{"compound": "hexagonal YAuPb", "space_group": "No. 194", "method": "HSE06", "remark": "without LO-TO splitting", "highest zone-center phonon frequency [cm-1]": 176}
{"compound": "Au3Ge", "space_group": "I4/mmm", "method": "PET-OMat-S (machine-learned potential)", "remark": "without LO-TO splitting", "highest zone-center phonon frequency [cm-1]": 121}
{"compound": "tetragonal CaAl2Te4", "space_group": "No. 97", "method": "PET-OMAD-S (machine-learned potential)", "remark": "without LO-TO splitting", "highest zone-center phonon frequency [cm-1]": 337}
{"compound": "orthorhombic Mg2Cd3Se4Te", "space_group": "No. 44", "method": "MACE-MPA-0 (machine-learned potential)", "remark": "without LO-TO splitting", "highest zone-center phonon frequency [cm-1]": 272}
{"compound": "trigonal AlInCr2O8", "space_group": "No. 164", "method": "SevenNet-l3i5 (machine-learned potential)", "remark": "without LO-TO splitting", "highest zone-center phonon frequency [cm-1]": 996}
{"compound": "tetragonal Pb2FeMoO6", "space_group": "No. 87", "method": "MACE-MPA-0 (machine-learned potential)", "remark": "without LO-TO splitting", "highest zone-center phonon frequency [cm-1]": 639}
{"compound": "Sn4TiS4Se6", "space_group": "P3m1", "method": "PET-OMat-S+D3(BJ) (machine-learned potential)", "remark": "without LO-TO splitting", "highest zone-center phonon frequency [cm-1]": 331}
{"compound": "hexagonal CaCdSn", "space_group": "No. 194", "method": "SevenNet-0 (machine-learned potential)", "remark": "without LO-TO splitting", "highest zone-center phonon frequency [cm-1]": 136}
{"compound": "trigonal Sc2CuGa3", "space_group": "No. 156", "method": "PBEsol", "remark": "without LO-TO splitting", "highest zone-center phonon frequency [cm-1]": 266}
{"compound": "monoclinic ScCoTiSi2", "space_group": "No. 12", "method": "PET-OMat-S (machine-learned potential)", "remark": "without LO-TO splitting", "highest zone-center phonon frequency [cm-1]": 435}
{"compound": "In3Sb2Te", "space_group": "P63/mmc", "method": "PET-MAD-S 1.6 (machine-learned potential)", "remark": "without LO-TO splitting", "highest zone-center phonon frequency [cm-1]": 120}
{"compound": "orthorhombic NiPt3Se4", "space_group": "No. 69", "method": "SevenNet-l3i5 (machine-learned potential)", "remark": "without LO-TO splitting", "highest zone-center phonon frequency [cm-1]": 267}
{"compound": "La3RuGa2Zn3", "space_group": "P-62m", "method": "PBEsol", "remark": "without LO-TO splitting", "highest zone-center phonon frequency [cm-1]": 171}
{"compound": "rhombohedral TaMoCo10", "space_group": "No. 148", "method": "SevenNet-l3i5 (machine-learned potential)", "remark": "without LO-TO splitting", "highest zone-center phonon frequency [cm-1]": 300}
{"compound": "rhombohedral Sc4PtNi2Ga", "space_group": "No. 166", "method": "PBEsol", "remark": "without LO-TO splitting", "highest zone-center phonon frequency [cm-1]": 257}
{"compound": "monoclinic C6H16ClIN2Zn", "space_group": "No. 15", "system": "at 1 GPa", "method": "SevenNet-l3i5+D3(BJ) (machine-learned potential)", "remark": "without LO-TO splitting", "highest zone-center phonon frequency [cm-1]": 3103}